Computed values

Ti2WMoSe8 [Cm] was studied in r²SCAN, where its calculated band gap equals 0.0 eV. Within SCAN, hexagonal close-packed Ta is found to have a density of states within about 0.2 eV of the Fermi level of 1.242 states/eV per atom. Within SevenNet-l3i5 (machine-learned potential), In2Ti2O7 [C2/m] ((001) biaxial strain, ε = -2%) is found to have an energy relative to the unstrained cell of 6.367 meV/atom and a mean in-plane stress, positive in tension of -3.636 GPa. Within HSE06, MnCo3 [P-6m2] (remark: doubtful: it includes the strain energy of another functional's geometry) is found to have an energy of formation of 0.4 eV per atom. Within MACE-MPA-0 (machine-learned potential), NaLiZnO2 [P3m1] (uniaxial [0001] strain of -3.6%) is found to have an energy relative to the unstrained cell of 4.922 meV/atom and a uniaxial stress, positive in tension of -3.804 GPa. VTi4S6Se4 [P3m1] was studied in PBEsol+DMFT, where its largest lasting moment of a d shell in the paramagnet equals 0.950 μB, its largest instantaneous moment of a d shell equals 2.011 μB and its mass enhancement of the quasiparticles equals 1.815. Within PBEsol, BeCu3O4 [P-43m] is found to have a density of states within about 0.2 eV of the Fermi level of 0.687 states/eV per atom. FeSn4 [P4/mcc] was studied in PBEsol, where its lowest optical phonon at the zone centre (negative if imaginary) equals 42.17 cm⁻¹. Within LDA, C5H16N2O10P2 [P-1] (under 1 GPa) (remark: doubtful) is found to have a hole mass (harmonic mean over directions) of 4.885 m_e. Within MACE-MPA-0 (machine-learned potential), CdMn3Se2Te2 [R3m] (remark: not the ground state) is found to have an elastic constant C44 of 11.85 GPa, a Poisson's ratio (Hill average) of 0.348, a longitudinal speed of sound in a polycrystal of 3.495 km/s, a transverse speed of sound in a polycrystal of 1.688 km/s and an elastic Debye temperature of 180.8 K. Within PBEsol, WNi7 [Fm-3m] (uniaxial [111] strain of +2.4%) (remark: doubtful) is found to have a largest spin moment on one atom of 0.290 μB. Within rVV10, C10H5ClO3 [P-1] (under 6 GPa) is found to have a mean electron mass of 2.60 electron masses. Sr2CaCoS6 [P2_1/c] (using the Sr2CaIrS6 cell parameters) was studied in HSE06, where its largest spin moment on one atom equals 1.712 μB. CsCdSb [P6_3mc] was studied in MACE-MPA-0 (machine-learned potential), where its bulk modulus equals 18 GPa. Within PBEsol, a 2D form of InSiTe3 is found to have a hole mass (harmonic mean over directions) of 0.302 m_e. Co2PdFe4 [I4mm] ((110) biaxial strain, ε = +0.8%) was studied in EAM (force field), where its energy relative to the unstrained cell equals 1.515 meV/atom and its mean in-plane stress, positive in tension equals 2.504 GPa. LaZnAl2Ga [I4mm] was studied in PET-OMAD-S (machine-learned potential), where its shear modulus (Hill average) equals 37.70 GPa, its Young's modulus (Hill average) equals 96.32 GPa, its elastic constant C11 equals 112.0 GPa, its elastic constant C12 equals 54.68 GPa, its elastic constant C13 equals 49.07 GPa and its elastic constant C33 equals 119.5 GPa. Within r²SCAN, Rb2TiH5 [P4/mmm] is found to have a net moment of 0.1 μB per atom. Hf2TiO [Cc] (on the lattice of Hf2ZrO) was studied in HSE06, where its calculated band gap equals 0.0 eV. BaFe2Ga5 [Immm] was studied in r²SCAN, where its energy of formation equals -0.2 eV per atom. Ag3AsS4 [I-42m] was studied in PET-OMAD-S (machine-learned potential), where its elastic constant C44 equals 18.37 GPa, its Poisson's ratio (Hill average) equals 0.401, its longitudinal speed of sound in a polycrystal equals 3.979 km/s, its transverse speed of sound in a polycrystal equals 1.621 km/s and its elastic Debye temperature equals 195.3 K. Pt4GeS4Se [R3m] was studied in HSE06, where its calculated band gap equals 0.0 eV. MgHg2STe2 [Cm] (under 1.5 GPa) was studied in RS-DDH, where its calculated band gap equals 0.9 eV. Within r²SCAN, Fe6InGe [P4/mmm] is found to have a net moment of 1.9 μB per atom. Within r2SCAN-L, WRuCo [P63/mmc] is found to have an energy of formation of 0.0 eV per atom. Within PBEsol+DMFT, L21 Ni2CuSn ((111) biaxial strain, ε = -3%) is found to have a calculated band gap of 0.0 eV. SnGeSi10 [P3m1] was studied in HSE06, where its calculated smallest direct gap equals 1.085 eV. Within rev-vdW-DF2, SiSeS [Pbcm] (Pbcm-type order, 67% pairs of dissimilar atoms) is found to have a volume of 26 Å³ per atom. ordered Sc4SiNSe1.5S0.5 [C2/m] was studied in PET-OMAD-S (machine-learned potential), where its shear modulus (Hill average) equals 67.00 GPa, its Young's modulus (Hill average) equals 164.7 GPa, its Poisson's ratio (Hill average) equals 0.229, its longitudinal speed of sound in a polycrystal equals 6.655 km/s, its transverse speed of sound in a polycrystal equals 3.945 km/s and its elastic Debye temperature equals 504.1 K. Ag2TeCl6 [R3] (R3 order with 33% unlike pairs) was studied in PET-OMAD-S+D3(BJ) (machine-learned potential), where its highest zone-centre vibration of the computed cell equals 307.9 cm⁻¹. Within mBJ, CaC2 [I4/mmm] ((001) biaxial strain, ε = +3%) (remark: doubtful) is found to have a hole mass (harmonic mean over directions) of 1.193 m_e. Within r²SCAN, ZrGe4SiN8 [I-4] is found to have a volume of 12 Å³ per atom.